Computed values

crystal  symmetry  system  functional  lowest optical-branch frequency at the BZ center (negative for an imaginary mode) [cm⁻¹]
V₂Al  Cmcm, #63  +1% biaxial strain in the (010) plane  HSE06  -133.2